Computed values

Sc4PtZn2Ga (R-3m), Hf substituting for Sc (8-fold site), 1 in 16 | r2SCAN+SOC (remark: doubtful: it includes the strain energy of another functional's geometry) | substitution energy: 0.55 eV
ZrAuAl2 (No. 63), (010) facet, 15.3 Å slab | rMS-RPBEl | calculated band gap: 0.00 eV
Sc5Al3N8 (No. 10), neutral Sc monovacancy (site 2 of 4), cell size N_atoms = 32 | DFT (r2SCAN) | mean outward shift of the defect site's first shell of neighbours: 0.099 Å | largest shift of a host atom: 0.117 Å
Cs2NbBr2I4 (No. 139), neutral Cs monovacancy, cell size N_atoms = 36 | DFT-PBEsol | density of states within about 0.4 eV of the Fermi level: 0.743 states/eV per atom
Ta3W3Mo (No. 8), neutral Ta monovacancy (site 3 of 3), cell size N_atoms = 28 | vdW-DF-cx | density of states within about 0.4 eV of the Fermi level: 0.718 states/eV per atom
Zr2Ti3C5 (No. 71), (001) facet, 7.9 Å slab | DFT (r2SCAN) | work function: 3.34 eV
Mg2PdBi (P4/mmm), neutral Pd-on-Bi antisite, 32-atom cell, from the pure elements | optB88-vdW (remark: doubtful: it includes the strain energy of another functional's geometry) | formation energy: -1.28 eV
LiSn3BiTe5, (11-20)-oriented slab, approximately 9 Å thick, indexed in the ordered unit cell, with Pb on the outermost Sn sites | DFT (r2SCAN) | ionization potential: 4.43 eV
Sc3InN4 (No. 65), neutral Sc monovacancy (site 2 of 3), cell size N_atoms = 32 | DFT (r2SCAN) (remark: doubtful: the moment doesn't fit the electron count, so bands are partly filled on this k-mesh) | net spin moment of the cell: 2.65 μB | largest spin moment on one atom: 0.345 μB
MgHfTiO5 (No. 36) | TASK | median energy of the optical transitions: 9.065 eV
Mg2InN (No. 194), (11-20) facet, 8.0 Å slab | DFT (r2SCAN) (remark: doubtful) | density of states within about 0.2 eV of the Fermi level: 0.255 states/eV per atom
MgPd4As2 (P1) | DFT-PBEsol | density of states within about 0.4 eV of the Fermi level: 0.402 states/eV per atom